Calculated properties

* Ca16La7BeSb8O48 [P1]: r2SCANh (remark: the magnetic order is undecided) maximum local magnetic moment 0.64 μ_B
* rock-salt CaTe, Hᵢ: r2SCAN, against HSE06's band edges depth of the donor charge transition level from the CBM 1.20 eV, acceptor ionisation energy (EA − EV) 1.14 eV, trap depth of the deepest defect level, relative to the nearest band edge 1.14 eV, formation energy of H_i⁺ at the VBM 1.19 eV
* trigonal Ir₂Al₂Si [No. 164]: r2SCAN net magnetization 0.00 μ_B/atom
* monoclinic Ti₁₇O₃₂ [No. 12]: r2SCAN (remark: the magnetic order is undecided) net magnetization 0.03 μ_B/atom
* hexagonal Zr₃In₂N₂ [No. 194]: r2SCAN formation energy from the elements -1.15 eV per atom
* sainfeldite (Ca₅(HAsO₄)₂(AsO₄)₂·4H₂O): HSE06 calculated smallest direct gap 6.05 eV
* rhombohedral LiNiCuZnSb₂ [No. 160]: r2SCAN+rVV10 formation energy from the elements -0.28 eV per atom
* rhombohedral NbW₂S₅Cl [No. 160]: HSE06+D3 calculated smallest direct gap 1.57 eV, calculated band-gap energy (incl. SOC) 0.91 eV, mass per unit volume 7.03 g/cc, E_compound − E_competing phases 32 meV/atom
* trigonal Mg₃W₄Se₄S₄Cl₆ [No. 147]: r2SCAN+rVV10 net magnetization 0.00 μ_B/atom
* trigonal Bi₄GeTe₄ [No. 164], (0001)-oriented surface: r2SCAN+D4 E_surf 0.17 J/m²
* Al4Si3P8 [P3m1]: r2SCAN formation energy from the elements -0.38 eV per atom
* Ag5Ga [P-62m]: r2SCAN formation energy from the elements 0.00 eV per atom
* monoclinic HgIn₂(P₂S₆)₂ [No. 3]: r2SCAN+rVV10 formation energy from the elements -0.43 eV per atom
* orthorhombic Rb₄Tl₂PbHg₈CdS₁₆ [No. 22]: r2SCAN+rVV10 mass per unit volume 5.89 g/cc, E_compound − E_competing phases 43 meV/atom
* tetragonal Ti₄Ni₁₅Sb [No. 83]: r2SCAN B0 208 GPa
* YNiZn11 [C2/m], (010) surface, no spin: r2SCAN E_surf 1.26 J/m²
* orthorhombic Ti₂BO [No. 47]: r2SCAN net magnetization 0.00 μ_B/atom
* rhombohedral MgTi₄C₂N₃ [No. 166]: r2SCAN formation energy from the elements -1.41 eV per atom
* trigonal Au₂AlO₂ [No. 164], (101̄0)-oriented surface: r2SCAN vacuum work function 5.91 eV
* monoclinic Cs₂GeSi [No. 15]: G₀W₀@r2SCAN calculated G₀W₀ gap 2.55 eV
* monoclinic La₁₁TcTe₁₁S₆I [No. 8]: r2SCANh (remark: the magnetic order is undecided) maximum local magnetic moment 0.79 μ_B, magnetic polarization J 0.01 T
* Ir3Te6S2 [R-3]: r2SCAN (remark: the magnetic order is undecided) maximum local magnetic moment 0.20 μ_B, magnetic polarization J 0.04 T, spin polarization ratio at the Fermi energy (absolute value) 3 %, energy gain of the FM state over the most stable alternative spin configuration 2 meV per magnetic atom
* Ga2Al4O9 [P-3c1]: r2SCAN mass per unit volume 4.88 g/cc, E_compound − E_competing phases 14 meV/atom, crystal binding energy relative to isolated atoms 5.93 eV per atom
* EuY17Ga5SiO36 [Cm]: r2SCAN mass per unit volume 5.43 g/cc, E_compound − E_competing phases 17 meV/atom, crystal binding energy relative to isolated atoms 6.68 eV per atom